Simulation summary

Zr6RuCd2 [P-62m, No. 189] / DFT (r2SCAN) / C33: 132.8 GPa / C44: 35.05 GPa / VRH Poisson's ratio: 0.349 / polycrystalline longitudinal sound velocity: 4.382 km/s / isotropic aggregate VS: 2.109 km/s / θD from elastic constants: 253.2 K
YCu2Al3 [P6/mmm, No. 191] / DFT (PBEsol) / C33: 220.1 GPa / C44: 83.43 GPa / VRH Poisson's ratio: 0.216 / polycrystalline longitudinal sound velocity: 6.407 km/s / isotropic aggregate VS: 3.857 km/s / θD from elastic constants: 501.7 K
Y2As [P4/nmm] / DFT (PBEsol) / C33: 180.8 GPa / C44: 46.30 GPa / VRH Poisson's ratio: 0.229 / polycrystalline longitudinal sound velocity: 4.872 km/s / isotropic aggregate VS: 2.887 km/s / θD from elastic constants: 330.7 K
Sc4AgNi2Zn [R-3m, No. 166] / DFT (PBEsol) / C33: 151.9 GPa / C44: 34.23 GPa / VRH Poisson's ratio: 0.341 / polycrystalline longitudinal sound velocity: 5.114 km/s / isotropic aggregate VS: 2.513 km/s / θD from elastic constants: 327.0 K
GeSi4C5 [P3m1], on the lattice of SnSi4C5 / DFT (PBEsol) / C33: 429.3 GPa / C44: 141.3 GPa / VRH Poisson's ratio: 0.120 / polycrystalline longitudinal sound velocity: 10.32 km/s / isotropic aggregate VS: 6.777 km/s / θD from elastic constants: 982.1 K
Mo2SSe3 [P3m1, No. 156] / r2SCAN+D3(BJ) / C33: 54.81 GPa / C44: 17.41 GPa / VRH Poisson's ratio: 0.217
TaIr2Al5 [I4/mmm, No. 139] / DFT (r2SCAN) / C33: 267.2 GPa / C44: 110.6 GPa / VRH Poisson's ratio: 0.239 / polycrystalline longitudinal sound velocity: 5.734 km/s / isotropic aggregate VS: 3.359 km/s / θD from elastic constants: 451.4 K
Rh2Pt2Ni3Al7 [P4/mmm, No. 123] / DFT (r2SCAN) / C33: 226.8 GPa / C44: 114.8 GPa / VRH Poisson's ratio: 0.341 / polycrystalline longitudinal sound velocity: 5.717 km/s / isotropic aggregate VS: 2.810 km/s / θD from elastic constants: 400.2 K
Co2AuCuSn4 [P-3m1, No. 164] / DFT (PBEsol) / C33: 209.4 GPa / C44: 66.34 GPa / VRH Poisson's ratio: 0.321 / polycrystalline longitudinal sound velocity: 4.312 km/s / isotropic aggregate VS: 2.214 km/s / θD from elastic constants: 281.2 K
MgTiRh4Zn2 [P4/mmm, No. 123] / DFT (PBEsol) / C33: 252.0 GPa / C44: 101.5 GPa / VRH Poisson's ratio: 0.307 / polycrystalline longitudinal sound velocity: 5.619 km/s / isotropic aggregate VS: 2.967 km/s / θD from elastic constants: 412.9 K
RbBaAs [P-62m, No. 189], in the unit cell of KBaAs / DFT (PBEsol) / C33: 53.57 GPa / C44: 12.17 GPa / VRH Poisson's ratio: 0.342 / polycrystalline longitudinal sound velocity: 3.118 km/s / isotropic aggregate VS: 1.528 km/s / θD from elastic constants: 157.9 K
C6H18B3Cl6N3Ge3 [R3c] / HSE06+D3(BJ) / C33: 13.12 GPa / C44: 3.91 GPa / VRH Poisson's ratio: 0.277
Rb3K2LiAs2 [R-3m, No. 166] / DFT (r2SCAN) / C33: 37.33 GPa / C44: 3.71 GPa / VRH Poisson's ratio: 0.291 / polycrystalline longitudinal sound velocity: 2.900 km/s / isotropic aggregate VS: 1.575 km/s / θD from elastic constants: 161.2 K
CaSr3Pd [I4mm, No. 107], in the unit cell of BaSr3Pd / DFT (PBEsol) / C33: 18.87 GPa / C44: 9.09 GPa / VRH Poisson's ratio: 0.196 / polycrystalline longitudinal sound velocity: 2.967 km/s / isotropic aggregate VS: 1.825 km/s / θD from elastic constants: 168.8 K
Ru6CoSi7 [P4/mmm, No. 123] / DFT (PBEsol) / C33: 514.2 GPa / C44: 73.53 GPa / VRH Poisson's ratio: 0.326 / polycrystalline longitudinal sound velocity: 6.974 km/s / isotropic aggregate VS: 3.545 km/s / θD from elastic constants: 515.7 K
zinc metagermanate (ZnGeO3) [R32, No. 155], in the unit cell of NiGeO3 / DFT (r2SCAN) / C33: 393.2 GPa / C44: 84.28 GPa / VRH Poisson's ratio: 0.339 / polycrystalline longitudinal sound velocity: 7.412 km/s / isotropic aggregate VS: 3.656 km/s / θD from elastic constants: 577.0 K